- amorphous InGaZnO₄ quenched at 3 K/ps, O atom (bonded to 2 In, 1 Ga and 1 Zn; 2.76 Å from the defect) at interstitial H (charge +1; as a hydroxyl; nearest metals Zn at 2.3 Å, Ga at 2.4 Å, Zn at 2.4 Å, In at 2.6 Å and Zn at 2.7 Å): HSE06 on r2SCAN geometries (remark: such values missed their lab check; a learned potential made the glass; the sign means little, as η is near 1) nuclear quadrupole coupling constant C_Q of ¹⁷O 1.93 MHz
- gaseous RhI(CO)3, name: tricarbonyliodorhodium: PBE0-D3(BJ)//ωB97X-D3(BJ) (remark: not checked against measurements; probably a little low, as the bonds to iodine come out too short) electron affinity at the fixed neutral geometry 1.32 eV, vertical detachment energy of the anion 2.61 eV